Simulation summary

[DFT-r2SCAN] InAl₃N₄ in Amm2, no. 38, uniaxial strain ∥ [100]: -2.4%, transverse dimensions constant: theoretical band gap E_g = 2.41 eV
[DFT-HSE06] NaLiMgTe2 in P3m1: theoretical smallest direct gap = 2.740 eV
[DFT-PBEsol] Ca2SiAl in Cmcm: room-temperature resistivity = 32.5 micro-ohm cm
[DFT-PBEsol] Al₂S₂Te in I4₁md, no. 109: harmonic average of the effective mass of holes over crystal directions = 1.722 m₀, shear modulus (VRH average) = 20.11 GPa, Young's modulus (Voigt–Reuss–Hill average) = 48.65 GPa, elastic constant C11 = 60.46 GPa, elastic constant C12 = 9.20 GPa, elastic constant C13 = 14.95 GPa
[PET-OMAD-S+D3(BJ) (machine-learned potential)] KCdSb in P6₃/mmc, no. 194: shear modulus (VRH average) = 15.93 GPa, Young's modulus (Voigt–Reuss–Hill average) = 39.01 GPa, elastic constant C11 = 87.06 GPa, elastic constant C12 = 31.25 GPa, elastic constant C13 = 14.53 GPa, elastic constant C33 = 13.05 GPa
[PET-OMAD-S (machine-learned potential)] BiGaF₆ in R3̄, no. 148, biaxially strained by -0.5% in the (112̄0) plane: volume per atom = 15.5 Å³/atom
[HISS] Ni₂AuGa in P4/mmm, no. 123: volume per atom = 12.8 Å³/atom
[DFT-PBEsol] KTlPb₂Br₆ in R3, no. 146, lattice fixed to that of KTlSn₂Br₆: lowest zone-center optical phonon frequency (negative if imaginary) = 28.90 cm⁻¹
[DFT-r2SCAN] YInS₂ in R3̄m, no. 166: formation enthalpy = -1.64 eV/atom
[vdW-DF-cx] FrLiHgSe₂ in I4̄m2, no. 119: theoretical band gap E_g = 0.74 eV
[PET-MAD-S 1.6+D3(BJ) (machine-learned potential)] Fr₄ZnP₂ in R3̄m, no. 166: volume per atom = 42.9 Å³/atom
[optB86b-vdW] Al₃SnCu₂ in Fmm2, no. 42: formation enthalpy = -0.08 eV/atom
[SCAN] zinc-blende AlAs: theoretical band gap E_g = 1.75 eV; vs observed: band gap = 2.16 eV (approximate)
[HISS] Ti2V2CN3 in Pm: theoretical band gap E_g = 0.00 eV
[r2SCAN+D3(BJ)] Rb2NaAgTiSe4 in C222: harmonic average of the effective mass of holes over crystal directions = 0.900 m₀, maximum zone-centre phonon frequency ω_max of the modelled cell = 334.8 cm⁻¹
[DFT-PBEsol] EuAg₂Zn₂ in I4/mmm, no. 139: formation enthalpy = -0.22 eV/atom
[r2SCAN+D3(BJ)] InAlCl₆ in C2, no. 5, biaxially strained by +1% in the (001) plane: lowest zone-center optical phonon frequency (negative if imaginary) = 83.49 cm⁻¹
[PBE0] MnBeZn₂O₄ in I4̄2m, no. 121: net spin moment = 0.62 μB per atom
[DFT-HSE06] GeSb₂Se₂Te₂ in R3̄m, no. 166, biaxially strained by +2% in the (101̄0) plane: theoretical band gap E_g = 0.00 eV
[B3PW91] BaVBiO₆ in P312, no. 149: theoretical smallest direct gap = 2.577 eV
[DFT-r2SCAN] CdHg₅S₄Te₂ in P3m1, no. 156, +3% axial strain in the [112̄0] direction: a-axis lattice constant = 4.320 Å, unit-cell edge length c = 21.14 Å, ρ_calc = 7.126 g/cc, average nearest-neighbor distance = 2.626 Å, shortest bond length from Hg to its first coordination sphere = 2.552 Å, longest Hg–neighbour distance in the first coordination sphere = 2.855 Å
[r2SCAN+D3(BJ)-ATM] LiLa₂AgO₂Se₂ in P4̄m2, no. 115: electron effective mass m* = 0.34 m₀
[DFT (LDA)] TiWS₂Te₂ in P6̄m2, no. 187, +2% axial strain in the [112̄0] direction: maximum spin magnetic moment on a single atom = 0.000 μ_B
[MACE-MPA-0 (machine-learned potential)] PdCuBiO in P4/nmm, no. 129: volume per atom = 19.7 Å³/atom
[DFT-r2SCAN] CaRuIrAs₂ in I4̄m2, no. 119: formation enthalpy = -0.71 eV/atom
[rVV10] Ba₂Cd₃Ag in R3̄m, no. 166 (remark: doubtful: it includes the strain energy of another functional's geometry): formation enthalpy = -0.29 eV/atom
[DFT-PBEsol] NbTi₃Si₂Ge₂ in Pm, no. 6: bulk modulus B = 155 GPa
[AM05] Pd2AgSn2 in P-3m1: volume per atom = 19.2 Å³/atom
[HSE06+D3] CH₄ in C2/c, no. 15, at 4 GPa: theoretical smallest direct gap = 9.736 eV
[DFT-PBEsol] YNi₂Al₃ in P6/mmm, no. 191, lattice fixed to that of YPd₂Al₃ (remark: without LO-TO splitting): ω_max(Γ) = 439 cm⁻¹
[OFR2] NaGaO₂ in I4̄2d, no. 122: formation enthalpy = -1.91 eV/atom
[PET-OMAD-S (machine-learned potential)] ZrTi₄HfN₆ in P3m1, no. 156 (remark: without LO-TO splitting): ω_max(Γ) = 598 cm⁻¹